[MACE-MPA-0 (machine-learned potential)] TaNb2C3 [Immm], (010) surface, 8.9 Å film: surface energy = 1.7 J/m^2
[PET-OMat-S (machine-learned potential)] AgAuTe [Cmcm, orthorhombic], (100) surface, t_film = 6.6 Å: surface energy = 0.0 J/m^2
[r2SCAN+rVV10] FeTi2S4 [C2/m], (001) surface, 5.0 Å film (remark: doubtful: it includes the strain energy of another functional's geometry): surface energy = 1.9 J/m^2
[PET-OMat-S (machine-learned potential)] Mg2NiZnSn2 [R3m, rhombohedral], (11-20) surface, t_film = 6.5 Å: surface energy = 0.8 J/m^2
[rigid-ion Morse (force field)] Rh2O3(II)-type aluminum oxide, (100) surface, t_film = 3.5 Å: surface energy = 2.7 J/m^2; vs expt.: Al2O3 (phase not stated): mean surface energy 0.905 J/m² (polycrystal)
[DFT-PBEsol] ordered Ta0.25Nb0.75O2 [Cmmm, orthorhombic], (100) surface, t_film = 10.4 Å: surface energy = 1.0 J/m^2
[PET-OMat-S (machine-learned potential)] BaCa2Sb2 [P-3m1], (11-20) surface, 5.1 Å film: surface energy = 0.5 J/m^2
[EAM (force field)] TaWMo [Cmmm, orthorhombic], (010) surface, t_film = 13.5 Å: surface energy = 2.3 J/m^2
[PET-OMat-S (machine-learned potential)] HfMoCN [P3m1, trigonal], (11-20) surface, t_film = 7.4 Å: surface energy = 2.5 J/m^2
[DFT-PBEsol] ordered AlP0.4As0.6 [Imm2, orthorhombic], (100) surface, t_film = 7.9 Å: surface energy = 0.9 J/m^2
[DFT-PBE] CsCl-type NiMn, (110) surface, t_film = 6.2 Å: surface energy = 1.8 J/m^2
[DFT (LDA)] wurtzite CdO [P63mc], (11-20) surface, 7.3 Å film (remark: doubtful: it includes the strain energy of another functional's geometry): surface energy = 1.0 J/m^2; vs expt.: CdO (Fm-3m): mean surface energy 0.5 J/m² (rough surface enthalpy from heat of dissolution of powder, heat of solution calorimetry)